| Compound | System | Theory | Remark | Intrinsic coercive field from the path's steepest slope (forward) [MV/cm] | Intrinsic coercive field from the path's steepest slope (backward) [MV/cm] |
|---|---|---|---|---|---|
| wurtzite GaN with Li on 4.17% of the cation sites and Nb on 4.17% of the cation sites | stress-free, one quasi-random Ga44Li2Nb2N48 cell, uniform polarization reversal through the layered hexagonal structure | r²SCAN+rVV10 | this method missed its lab check; real films switch at far lower fields | 33.1 | 31.3 |
| wurtzite Al0.67Sc0.33N alloyed with Zn and Hf at 8.33% and 8.33% of the cation sites, respectively | fully relaxed, one Al24Sc16Hf4Zn4N48 SQS, uniform switching through the layered hexagonal (P6_3/mmc) structure | DFT (PBEsol) | the same calculation in r2SCAN+rVV10 missed its lab check; real films switch at far lower fields | 4.1 | 3.0 |
| polar o-phase ZrO2 (Pca2_1) doped with Mg on 3.12% of cation sites, with 1.56% of the O sites vacant for charge compensation and a further 1.56% vacant uncompensated | stress-free, one Zr31MgO62 SQS, homogeneous ferroelectric reversal along the tetragonal-mediated path | r2SCAN meta-GGA | the same calculation in r2SCAN+rVV10 missed its lab check; real films switch at far lower fields | 8.6 | 6.8 |
| polar Pca2₁ HfO2 containing Sc on 6.25% of cation sites together with compensating O-site vacancies on 1.56% of O sites | -2% biaxially strained (001) film, disorder represented by a single Hf30Sc2O63 SQS, concerted polarization flip along the tetragonal pathway | DFT-LDA | the same calculation in r2SCAN+rVV10 missed its lab check; real films switch at far lower fields | 14.7 | 14.3 |
| wurtzite AlN alloyed with Li and P at 16.7% and 16.7% of the cation sites, respectively | fully relaxed, one Al32Li8P8N48 SQS, uniform switching through the layered hexagonal (P6_3/mmc) structure | DFT-LDA | the same calculation in r2SCAN+rVV10 missed its lab check; real films switch at far lower fields | 18.6 | 21.9 |
| polar orthorhombic (Pca21) ZrO2 with Zn on 3.12% of the cation sites and compensating vacancies on 1.56% of the O sites | (111) film at +2% biaxial strain, one quasi-random Zr31ZnO63 cell, uniform polarization reversal with oxygen crossing the cation planes, through Pbcm | r2SCAN meta-GGA | the same calculation in r2SCAN+rVV10 missed its lab check; real films switch at far lower fields | 15.0 | 14.3 |
| polar orthorhombic (Pca21) Hf0.5Zr0.5O2 with Y on 6.25% of the cation sites and Ta on 6.25% of the cation sites | (001) film, +2% biaxial strain, Hf14Zr14Y2Ta2O64 SQS cell, homogeneous polarization switching via Pbcm with O crossing the cation planes | DFT-LDA | the same calculation in r2SCAN+rVV10 missed its lab check; real films switch at far lower fields | 15.1 | 15.3 |
| Mg-doped wurtzite ZnS with Mg on 41.7% of cation sites | fully relaxed, one Zn28Mg20S48 SQS, uniform switching through the layered hexagonal (P6_3/mmc) structure | r2SCAN meta-GGA | the same calculation in r2SCAN+rVV10 missed its lab check; real films switch at far lower fields | 29.8 | 29.8 |
| polar orthorhombic (Pca21) HfO2 with Y on 6.25% of the cation sites and Nb on 6.25% of the cation sites | (001) film, 0% biaxial strain, Hf28Y2Nb2O64 SQS cell, homogeneous polarization switching with polar and spacer layers interchanged | DFT-LDA | the same calculation in r2SCAN+rVV10 missed its lab check; real films switch at far lower fields | 14.7 | 15.0 |
| HfO2:Ti (Pca2₁, Ti on 6.25% of cation sites) | (001) film, +2% biaxial strain, Hf30Ti2O64 SQS cell, homogeneous polarization switching with polar and spacer layers interchanged | DFT (PBEsol) | the same calculation in r2SCAN+rVV10 missed its lab check; probably an upper bound; real films switch at far lower fields | 33.1 | 27.6 |
| wurtzite AlN with Zn on 16.7% of the cation sites and Ti on 16.7% of the cation sites | (0001) film at -3% biaxial strain, one quasi-random Al32Zn8Ti8N48 cell, uniform polarization reversal through the layered hexagonal structure | DFT-LDA | the same calculation in r2SCAN+rVV10 missed its lab check; real films switch at far lower fields | 43.2 | 41.5 |
| polar orthorhombic (Pca21) ZrO2 with Y on 6.25% of the cation sites and W on 3.12% of the cation sites | zero external stress, one special quasi-random Zr29Y2WO64 cell, domain-wall-free switching with interchange of the spacer and polar layers | DFT (PBEsol) | the same calculation in r2SCAN+rVV10 missed its lab check; real films switch at far lower fields | 8.5 | 8.3 |
| polar orthorhombic (Pca21) ZrO2 with Sc on 12.5% of the cation sites and Mo on 6.25% of the cation sites | stress-free, one Zr26Sc4Mo2O64 SQS, homogeneous ferroelectric reversal along the tetragonal-mediated path | DFT-LDA | the same calculation in r2SCAN+rVV10 missed its lab check; real films switch at far lower fields | 9.3 | 10.0 |
| Ca-doped wurtzite ZnS with Ca on 8.33% of cation sites | fully relaxed, one Zn44Ca4S48 SQS, uniform switching through the layered hexagonal (P6_3/mmc) structure | DFT (PBEsol) | the same calculation in r2SCAN+rVV10 missed its lab check; real films switch at far lower fields | 32.1 | 32.2 |
| polar orthorhombic (Pca21) HfO2 with La on 6.25% of the cation sites and compensating vacancies on 1.56% of the O sites, with the dopants filling adjacent cation planes in turn, normal to the polar phase's b axis | stress-free, Hf30La2O63 cell, uniform polarization reversal through the tetragonal structure | r²SCAN+rVV10 | this method missed its lab check; the tetragonal structure is distorted; real films switch at far lower fields | 29.0 | 14.8 |
| wurtzite AlN alloyed with Ca and Zr at 8.33% and 8.33% of the cation sites, respectively | Al40Ca4Zr4N48 SQS (one configuration), (0001) film strained biaxially by -3%, homogeneous +P to -P or reverse switching through the layered hexagonal structure | r2SCAN meta-GGA | the same calculation in r2SCAN+rVV10 missed its lab check; real films switch at far lower fields | 49.6 | 48.5 |
| polar Pca2₁ phase of Hf0.5Zr0.5O2 with 3.12 cat.% Y and H on 1.56% of anion sites | stress-free, one Zr16Hf15YO63H SQS, homogeneous ferroelectric reversal along the tetragonal-mediated path | DFT (PBEsol) | the same calculation in r2SCAN+rVV10 missed its lab check; real films switch at far lower fields | 12.2 | 12.3 |
| polar orthorhombic (Pca21) HfO2 with Al on 3.12% of the cation sites and H on 1.56% of the anion sites | stress-free, one quasi-random Hf31AlO63H cell, uniform polarization reversal with the polar and spacer layers swapping roles | DFT-LDA | the same calculation in r2SCAN+rVV10 missed its lab check; another path to the same state is lower; real films switch at far lower fields | 21.6 | 18.8 |
| polar Pca2₁ ZrO2 containing Lu on 6.25% of cation sites together with compensating O-site vacancies on 1.56% of O sites | (111) film, -2% biaxial strain, Zr30Lu2O63 SQS cell, homogeneous polarization switching via Pbcm with O crossing the cation planes | DFT-LDA | the same calculation in r2SCAN+rVV10 missed its lab check; real films switch at far lower fields | 15.8 | 15.3 |
| polar orthorhombic (Pca21) ZrO2 with La on 6.25% of the cation sites and Mo on 3.12% of the cation sites | stress-free, one quasi-random Zr29La2MoO64 cell, uniform polarization reversal through the tetragonal structure | r2SCAN meta-GGA | the same calculation in r2SCAN+rVV10 missed its lab check; real films switch at far lower fields | 7.0 | 7.4 |
| wurtzite AlN alloyed with Mg and Zr at 8.33% and 8.33% of the cation sites, respectively | Al40Mg4Zr4N48 SQS (one configuration), (0001) film strained biaxially by -3%, homogeneous +P to -P or reverse switching through the layered hexagonal structure | r2SCAN meta-GGA | the same calculation in r2SCAN+rVV10 missed its lab check; real films switch at far lower fields | 44.1 | 43.5 |
| wurtzite GaN alloyed with Be and Sn at 8.33% and 8.33% of the cation sites, respectively | fully relaxed, one Ga40Be4Sn4N48 SQS, uniform switching through the layered hexagonal (P6_3/mmc) structure | DFT (PBEsol) | the same calculation in r2SCAN+rVV10 missed its lab check; real films switch at far lower fields | 32.3 | 32.2 |
| polar orthorhombic (Pca21) Hf0.5Zr0.5O2 with Al on 6.25% of the cation sites and W on 3.12% of the cation sites | zero external stress, one special quasi-random Zr15Hf14Al2WO64 cell, domain-wall-free switching with interchange of the spacer and polar layers | DFT-LDA | the same calculation in r2SCAN+rVV10 missed its lab check; another path to the same state is lower; real films switch at far lower fields | 15.0 | 12.1 |
| HfO2:Se in the polar Pca21 orthorhombic phase, 1.56% anion-site substitution | Hf32O63Se cell relaxed to zero stress, spatially uniform P reversal passing through the tetragonal configuration | r2SCAN meta-GGA | the same calculation in r2SCAN+rVV10 missed its lab check; the tetragonal structure is no minimum here, so the path may pass by others; real films switch at far lower fields | 14.7 | 14.8 |